crystal	space group	theory	remark	result	experiment
AgInGeSe4 (121)	I-4	r2SCAN+rVV10	may be polar	specific surface energy 0.64 J m⁻²	-
BaDy2O4	Pnma	DFT-r2SCAN	-	elastic shear modulus 65 GPa; modulus of elasticity 166 GPa	-
Nb3Ir	Pm-3n	DFT-r2SCAN	-	electrical resistivity at 300 K 30.1 μΩ-cm	-
SmNi2Ge2	I4/mmm	DFT-r2SCAN	-	calculated density 8.41 g/cm3; formation energy ΔE_cp relative to the most competing phases -46 meV atom⁻¹; Fermi-level density of states 0.63 per eV per atom	-
Zr2(PO4)2(SeO4)	Pc	r2SCAN+rVV10	-	net magnetic moment μ 0.00 μ_B/atom	-
Y2TiO5	Pnma	DFT-r2SCAN	-	calculated density 5.74 g/cm3; formation energy ΔE_cp relative to the most competing phases 100 meV atom⁻¹; cohesive energy of the solid 7.03 eV per atom	-
Mn3FeRh2As3 (manganese iron rhodium arsenide)	Amm2	DFT-r2SCAN	-	maximum local moment m_max 3.99 μ_B; net magnetization 0.81 T; absolute DOS spin polarization at E_F 12 %; magnetic energy difference ΔE = E_other − E_FM (lowest-energy other order) -5 meV per magnetic atom	-
CuHgTeI	Pmma	an optimally tuned hybrid (PBE-based)	-	tuned percentage of short-range HF exchange 39.3 %; spread of the Wannier function used for tuning 3.07 Å²	-
InIrO4 (indium iridium oxide)	P2_1/c	DFT-r2SCAN	-	net magnetic moment μ 0.00 μ_B/atom	-
FeTa3S6 (iron tantalum sulfide)	P6_322	r2SCAN+rVV10	-	theoretical VBM–CBM gap 0.00 eV	band gap 0 eV (metallic, no gap)
SrMgCl4 (strontium magnesium chloride)	I4_1/a	DFT-r2SCAN	-	ΔE_f -2.48 eV per atom	-
Ag4Mn3O8 (silver manganese oxide)	R32	DFT-r2SCAN	-	maximum local moment m_max 2.51 μ_B; net magnetization 0.60 T; magnetic energy difference ΔE = E_other − E_FM (lowest-energy other order) 2 meV per magnetic atom	-
Cu2SiTe3	Cc	DFT-r2SCAN	-	BTE-calculated LTC along the a axis at 300 K using r2SCAN 6.45 W m⁻¹ K⁻¹; κ_L along b at 300 K (r2SCAN, phonon BTE) 6.12 W m⁻¹ K⁻¹; phonon thermal conductivity along the c axis at 300 K from r2SCAN Boltzmann transport calculations 6.30 W m⁻¹ K⁻¹; MFP below which phonons contribute 50% of κ_lat at 300 K (r²SCAN, BTE) 123.4 nm; mean κ_lat at 300 K with no phonon–isotope scattering (r2SCAN phonon BTE) 6.35 W m⁻¹ K⁻¹; τ_4ph⁻¹/τ_tot⁻¹ for heat-carrying modes (r2SCAN-BTE, T = 300 K) 12.0 %	-
Zn2TeO5	Pna2_1	DFT-HSE06	-	theoretical VBM–CBM gap 3.07 eV	-
chalcopyrite ZnGeSb2	I-42d	DFT-HSE06	-	theoretical minimum vertical gap between the valence and conduction bands 0.61 eV	-
Cd3BeSe4 (cadmium beryllium selenide)	I-42m	r2SCAN+rVV10	-	cell volume per atom 25.0 Å³ per atom	-
Sr3Si4 (strontium silicide)	Immm	a learned potential, harmonic, on a structure that the potential relaxed and DFT didn't	-	minimum optical mode frequency at Γ from a machine-learning force field (MLFF, imaginary modes negative) -47 cm-1; ML-potential frequency of the top Gamma-point phonon excluding the LO shift 424 cm-1; lowest vibrational wavenumber among modes that double the unit cell (machine-learned force field, negative when imaginary) -95 cm-1; most negative phonon frequency (MLIP, 0 if no imaginary modes) -95 cm-1; MLIP maximum phonon frequency 428 cm-1	-
Mg2HgTe3	Cmc21	DFT-r2SCAN	-	bulk modulus K 38 GPa	-
SrSn3S4 (strontium tin sulfide)	R-3m	r2SCAN+rVV10	-	bulk modulus K 60 GPa	-
AgCuGa2Se4 (silver copper gallium selenide)	I-4	DFT-r2SCAN	-	r2SCAN-BTE phonon thermal conductivity at 300 K, maximised over all directions 2.20 W m⁻¹ K⁻¹	-
CsCl-type CoAl	-	DFT-r2SCAN	-	solar absorption efficiency of a flat surface 49 %; visible light transmittance of a film 200 nm thick 0.00 %; plasmonic FOM (−Re ε/Im ε) at 555 nm 0.04; 555 nm reflectivity 50 %	-
titanite-type CaAlSiO4F	-	r2SCANh	-	theoretical minimum vertical gap between the valence and conduction bands 7.14 eV; calculated density 3.46 g/cm3; formation energy ΔE_cp relative to the most competing phases -2 meV atom⁻¹	-
SrCrTeO6	P312	DFT-r2SCAN	-	elastic shear modulus 47 GPa; modulus of elasticity 123 GPa	-
CaPt4Si2 (calcium platinum silicide)	P4_2/mnm	DFT-r2SCAN	-	r2SCAN plasma frequency 4.06 eV; 300 K resistivity of 8-nm-wide square nanowires calculated with the r²SCAN functional 26.9 μΩ-cm; phonon-limited resistivity at 77 K from the Ziman formula (r2SCAN) 5.67 μΩ-cm; Drude relaxation time at 300 K (r2SCAN) 9.6 fs; temperature coefficient of the phonon-limited resistivity at 300 K in r2SCAN 0.361 % per K; r2SCAN electrical resistivity anisotropy ratio (max/min) 2.71	-